DFT results

amorphous Ga-Zn oxide (Ga:Zn = 5:1), O atom (bonded to 3 Ga; 3.19 Å from the defect) at interstitial H (charge -1; as a hydroxyl; nearest metals Ga at 2.4 Å, Ga at 2.5 Å, Ga at 2.9 Å, Ga at 3.0 Å and Ga at 3.2 Å) | r2SCAN (remark: such values missed their lab check; a learned potential made the glass; metals trap two of the electrons; includes a lasting rearrangement of the glass; the sign means little, as η is near 1) | ¹⁷O quadrupole coupling constant (C_Q) 4.42 MHz | asymmetry parameter η of the electric field gradient tensor 0.93
zircon-type HfSiO₄, pair made of a lanthanum-for-hafnium substitution and a fluorine-for-oxygen substitution, charge -1, spin 1/2, about Cs symmetry, nucleus: Si with 3 O at 1.64 to 1.65 Å and 1 F at 1.85 Å, with the most spin | r2SCAN on HSE06 geometries (remark: this charge is never the stable one) | Voronoi spin population of the atom 0.404 electrons
reaction Hf(CH3O)(MeCp)2(NH)* → Hf(CH3O)(MeCp)2N* + H* on Hf/N-terminated HfN(100) | RPBE//rev-vdW-DF2 | activation energy (E_a) relative to the adsorbed reactant state 0.94 eV
ZrHfO₄ (space group Pc, monoclinic), pair made of a tungsten-for-hafnium substitution and a strontium-for-hafnium substitution, polar orthorhombic phase, Hf and Zr in alternate (001) planes, charge +1, spin 1/2, about C1 symmetry, nucleus: Zr with 7 O at 2.03 to 2.29 Å, 4.02 Å from the atom with the most spin | DD-PBE0 on HSE06 geometries (remark: this charge is never the stable one; the isotropic part is numerically unsure by about 3 MHz; the isotropic part lacks core polarization) | ⁹¹Zr isotropic hyperfine coupling constant -16.3 MHz